First-principles data

B1 TiC by revTPSS → elastic modulus C33 552 GPa, elastic modulus C44 173 GPa, elastic modulus C66 173 GPa; vs experiment: C44 177 GPa (single crystal)
Bi2ZnB2O7 (Pba2, no. 32) by DFT (PBEsol) → elastic modulus C33 173 GPa, elastic modulus C44 56.0 GPa, elastic modulus C66 46.0 GPa
cyanospinel K2Cd(CN)4 by HSE06+D3 → elastic modulus C33 22.2 GPa, elastic modulus C44 2.1 GPa, elastic modulus C66 2.1 GPa
hexagonal GaS by DFT (r2SCAN) → elastic modulus C33 13.3 GPa, elastic modulus C44 5.3 GPa; vs experiment: C33 35.8 GPa (β, single crystal, Brillouin scattering), C44 9.96 GPa